Calculated properties

* Ti<sub>5</sub>O<sub>2</sub> (C2/c), F interstitial: r2SCAN binding energy (BE) of one additional F atom 3.22 eV, relaxation volume Ω<sub>rel</sub> of an interstitial fluorine atom 4.3 Å³, total magnetic moment of the cell with one extra F atom relative to the pristine cell 0.00 μ_B
* La2Mg2GeO7 (P-421m): r2SCAN density 4.93 g/cm3, energy above the lowest-energy combination of other phases 101 meV per atom, atomisation energy per atom 5.91 eV atom⁻¹
* Ni<sub>3</sub>MnZrSc(20-25) surface (R3m): r2SCAN surface energy σ 2.00 J m⁻²
* TaB (Cmcm), (010) surface: r2SCAN (remark: on (010), nearest to Ta) r2SCAN activation energy for H<sub>2</sub> dissociation from the gas phase 0.01 eV, r2SCAN final-state (FS) energy of H<sub>2</sub> split into neighbouring adsorbates -2.07 eV